DFT results

Task: estimate the HISS + transition-state theory with a kT/h prefactor result for a Si dangling bond (backed by two Si and one Ge, a model of the Pb1 centre) near the interface of SiO2 on Si0.75Ge0.25(001) strained to Si (1.0 Å into the Si0.75Ge0.25 from interface 1, total charge +1, reaction: Si-H + H in a bond of the channel → bare Si + H2) (remark: one path at one site in one model; the H2 is bound to the site; the same calculation in HSE06 missed its lab check).
Answer: log10 of the ZPE-corrected reverse rate constant in s⁻¹ at 125 °C 6.2 and log10 of the ZPE-corrected reverse rate constant in s⁻¹ at 400 °C 9.2

Q: What does r²SCAN + transition-state theory with a kT/h prefactor give for a threefold-coordinated Si with two C and one N neighbours and an unpaired dangling bond, near the nitrided SiO2/4H-SiC(11-20) interface (0.6 Å into the 4H-SiC from interface 1, total charge 0, reaction: Si-H + HF → Si-F + H2) (remark: one path at one site in one model; the products have a lower arrangement; not checked against measurements)?
A: The log10 of the ZPE-corrected reverse rate constant in s⁻¹ at 125 °C is -9.6 and the log10 of the ZPE-corrected reverse rate constant in s⁻¹ at 400 °C is -0.2.

Task: estimate the HSE06 + transition-state theory with a kT/h prefactor result for an O vacancy near the interface of orthorhombic Hf0.5Zr0.5O2(100) on amorphous SiO2 (5.0 Å into the amorphous SiO2 from interface 1, total charge 0, reaction: Si-Si + H2O → Si-OH + H-Si) (remark: one path at one site in one model; may include a change elsewhere in the stack; the products have a lower arrangement; not checked against measurements).
Answer: log10 of the ZPE-corrected reverse rate constant in s⁻¹ at 125 °C -17.6 and log10 of the ZPE-corrected reverse rate constant in s⁻¹ at 400 °C -4.9

Q: What does RPBE + transition-state theory with a kT/h prefactor give for a Si dangling bond (backed by two Ge and one O) near the interface of HfO2/SiO2 on Si0.75Ge0.25(001) strained to Si (0.4 Å into the Si0.75Ge0.25 from interface 4, the lower (001) face of Si0.75Ge0.25 against SiO2, total charge 0, reaction: Si-H + H′2 → Si-H′ + HH′) (remark: one path at one site in one model; the same calculation in HSE06 missed its lab check)?
A: The log10 of the ZPE-corrected reverse rate constant in s⁻¹ at 125 °C is -16.1 and the log10 of the ZPE-corrected reverse rate constant in s⁻¹ at 400 °C is -4.0.

Q: What does LC-ωPBE + transition-state theory with a kT/h prefactor give for a threefold-coordinated As with a dangling bond (bonded to one Al, one Ga and one In) near the interface of Al2O3 on As-terminated (001) In0.5Ga0.5As (1.1 Å into the In0.5Ga0.5As from interface 1, the upper As-terminated (001) face of In0.5Ga0.5As against Al2O3, total charge 0, reaction: among the atoms of As• + HF, a step that breaks F-H and forms As-H) (remark: one path at one site in one model; a more direct path may be much lower; not checked against measurements)?
A: The log10 of the ZPE-corrected reverse rate constant in s⁻¹ at 125 °C is 1.7 and the log10 of the ZPE-corrected reverse rate constant in s⁻¹ at 400 °C is 6.5.

Task: estimate the HISS + transition-state theory with a kT/h prefactor result for normal Si-Si bond near the interface between Si(001) and SiO2 (0.2 Å into the amorphous SiO2 from interface 2, total charge 0, reaction: Si-Si + HCl → Si-Cl + H-Si) (remark: one path at one site in one model; an end point may not be fully relaxed; more than one step, with one saddle converged; the path dips below its end; not checked against measurements).
Answer: log10 of the ZPE-corrected reverse rate constant in s⁻¹ at 125 °C 1.3 and log10 of the ZPE-corrected reverse rate constant in s⁻¹ at 400 °C 6.3

Q: What does HSE06 + transition-state theory with a kT/h prefactor give for a Si dangling bond (backed by one Ge, one O and one Si) near the interface of SiO2 on Si0.5Ge0.5(001) strained to Si (0.7 Å into the Si0.5Ge0.5 from interface 2, total charge 0, reaction: Si• + H2O → Si-OH + H) (remark: one path at one site in one model; the released atom ends up bonded, not free; not checked against measurements)?
A: The log10 of the ZPE-corrected reverse rate constant in s⁻¹ at 125 °C is -1.5 and the log10 of the ZPE-corrected reverse rate constant in s⁻¹ at 400 °C is 4.6.

Q: What does HSE06 + transition-state theory with a kT/h prefactor give for near-interface regular oxygen atom, a-Al2O3 on a-InGaZn4O7 (0.2 Å into the amorphous Al2O3 from interface 1, total charge +1, reaction: O-H → H on another O, sought towards the channel's middle) (remark: one path at one site in one model; not checked against measurements)?
A: The log10 of the ZPE-corrected reverse rate constant in s⁻¹ at 125 °C is -1.6 and the log10 of the ZPE-corrected reverse rate constant in s⁻¹ at 400 °C is 4.6.